Simulation summary

At the revPBE level, Al6N5P [P3m1] shows a density of electronic states g(E) within roughly 0.4 eV on either side of the Fermi level of 0.077 states/eV per atom.

According to PBE, Ge_Al in Ta5Al2C3 [R-3m] (16.7% Ge) has a density of electronic states g(E) within roughly 0.4 eV on either side of the Fermi level of 0.283 states/eV per atom.

According to PBEsol, V_Hf⁰ in HfReSi [P31m] (27-atom cell) has a density of electronic states g(E) within roughly 0.4 eV on either side of the Fermi level of 0.519 states/eV per atom.

At the r²SCAN+rVV10 level, H_i⁰ in PtCuAl4 [P4/mmm] (24-atom cell) shows a density of electronic states g(E) within roughly 0.4 eV on either side of the Fermi level of 0.305 states/eV per atom.

According to r2SCAN, Na9Cd2Ag16 [P-62m] (far pair) has a density of electronic states g(E) within roughly 0.4 eV on either side of the Fermi level of 0.266 states/eV per atom.

At the r2SCAN level, Ta2VN3 [P-6] (remark: doubtful) shows a density of electronic states g(E) within roughly 0.4 eV on either side of the Fermi level of 0.276 states/eV per atom.

At the PBE level, Cu3ZnO4 [Pmmm] shows a density of electronic states g(E) within roughly 0.4 eV on either side of the Fermi level of 0.699 states/eV per atom.

At the PBE level, barium disilicide (BaSi2) [P6/mmm] shows a density of electronic states g(E) within roughly 0.4 eV on either side of the Fermi level of 0.521 states/eV per atom.

At the vdW-DF-C09 level, V_Ti⁰ (site 2 of 2) in ZrTi3Si8 [Amm2] (36-atom cell) shows a density of electronic states g(E) within roughly 0.4 eV on either side of the Fermi level of 0.272 states/eV per atom.

According to LAK, La2CCl [R-3m] has a density of electronic states g(E) within roughly 0.4 eV on either side of the Fermi level of 0.343 states/eV per atom.

According to PBEsol, Li2AuP [P-3m1] (under +1.2% of biaxial strain in the (0001) plane (on the ordered crystal's own axes)) has a density of electronic states g(E) within roughly 0.4 eV on either side of the Fermi level of 0.083 states/eV per atom.

According to r2SCAN, Sc_Zr in ZrNbF6 [Fm-3m] (1 in 4) (remark: doubtful) has a density of electronic states g(E) within roughly 0.4 eV on either side of the Fermi level of 0.832 states/eV per atom.

According to PBEsol, ZrTiSe3S [Amm2] has a density of electronic states g(E) within roughly 0.4 eV on either side of the Fermi level of 0.252 states/eV per atom.

According to PBEsol, V_Ti⁰ (site 1 of 2) in Ti3CN2 [C2/m] (30-atom cell) has a density of electronic states g(E) within roughly 0.4 eV on either side of the Fermi level of 0.271 states/eV per atom.

According to PBEsol, As_Si in tantalum disilicide (TaSi2) [P3212] (1 in 18) has a density of electronic states g(E) within roughly 0.4 eV on either side of the Fermi level of 0.311 states/eV per atom.

According to PBE, cesium (Cs) [P63/mmc] has a density of electronic states g(E) within roughly 0.4 eV on either side of the Fermi level of 1.226 states/eV per atom.

At the r2SCAN level, Nb4As3P [Cm] shows a density of electronic states g(E) within roughly 0.4 eV on either side of the Fermi level of 0.241 states/eV per atom.

At the PBE level, In3Ga3TeSe5 [Pm] shows a density of electronic states g(E) within roughly 0.4 eV on either side of the Fermi level of 0.395 states/eV per atom.

According to PBEsol, Cd_Tl in TlIn [R-3m] (25% Cd) has a density of electronic states g(E) within roughly 0.4 eV on either side of the Fermi level of 0.433 states/eV per atom.

According to PBE, In_Sn in zinc-blende SnGe (6.25% In) has a density of electronic states g(E) within roughly 0.4 eV on either side of the Fermi level of 0.115 states/eV per atom.

According to r2SCAN, V_Ti⁰ in TiCoSi [P31m] (27-atom cell) has a density of electronic states g(E) within roughly 0.4 eV on either side of the Fermi level of 0.628 states/eV per atom.

At the PBEsol level, a neutral Pt vacancy in PtCoFe6 [R-3m] (32-atom cell) shows a density of electronic states g(E) within roughly 0.4 eV on either side of the Fermi level of 0.780 states/eV per atom, a spin polarisation in the vicinity of the Fermi level of -23.00 %, a M_tot per cell of 70.89 Bohr magnetons and a largest local spin magnetic moment μ_spin of 2.774 Bohr magnetons.

At the LDA level, B substituting for C in Hf4C3N [Pm-3m] (1 in 12) shows a density of electronic states g(E) within roughly 0.4 eV on either side of the Fermi level of 0.190 states/eV per atom.

According to PBE+D3(BJ), YTaSe2S4 [Pm] has a density of electronic states g(E) within roughly 0.4 eV on either side of the Fermi level of 0.216 states/eV per atom and a formation energy referenced to the Pm phases of YTaS6 and YTaSe6 of 13.49 meV/atom.

According to LDA, Sn_Ge in 312 MAX phase Ti3C2Ge (25% Sn) has a density of electronic states g(E) within roughly 0.4 eV on either side of the Fermi level of 0.311 states/eV per atom.

According to PBE+D3, Si2CGe [R3m] has a density of electronic states g(E) within roughly 0.4 eV on either side of the Fermi level of 0.210 states/eV per atom.

According to r2SCAN, V_Pt⁰ in NiAs-type platinum monobismuthide (48-atom cell) (remark: doubtful) has a density of electronic states g(E) within roughly 0.4 eV on either side of the Fermi level of 0.540 states/eV per atom.

According to WC, Fe2CoNiB4 [Pm] has a density of electronic states g(E) within roughly 0.4 eV on either side of the Fermi level of 0.521 states/eV per atom, a spin polarisation in the vicinity of the Fermi level of -33.42 % and a largest local spin magnetic moment μ_spin of 0.577 Bohr magnetons.

At the LAK level, N_O (next to 1 Fe and 1 Ta) in barium iron tantalate (Ba2FeTaO6) [P4/mmm] (16.7% N) shows a density of electronic states g(E) within roughly 0.4 eV on either side of the Fermi level of 0.093 states/eV per atom, a spin polarisation in the vicinity of the Fermi level of 70.30 %, a M_tot per cell of 4 Bohr magnetons and a largest local spin magnetic moment μ_spin of 3.449 Bohr magnetons.

At the PW91 level, Vac_V⁰ in VMoN2 [P-6m2] (32-atom cell) shows a density of electronic states g(E) within roughly 0.4 eV on either side of the Fermi level of 0.490 states/eV per atom.

According to PBE, Si4C3Ge [P-43m] (remark: doubtful) has a density of electronic states g(E) within roughly 0.4 eV on either side of the Fermi level of 0.126 states/eV per atom.

At the r2SCAN level, Co2Ni2SiGe [Pm] shows a density of electronic states g(E) within roughly 0.4 eV on either side of the Fermi level of 0.506 states/eV per atom, a spin polarisation in the vicinity of the Fermi level of -28.66 % and a largest local spin magnetic moment μ_spin of 1.314 Bohr magnetons.